Computed values

Crystal & Symmetry & Theory & Result \\
\hline
calcium magnesium nitride (CaMg2N2) & P-3m1 & DFT (LDA) & volume 12.6 Å³/atom \\
CoCuAl3 & P3m1 & DFT-PBEsol & phonon-limited resistivity at 300 K 6.6 μΩ cm \\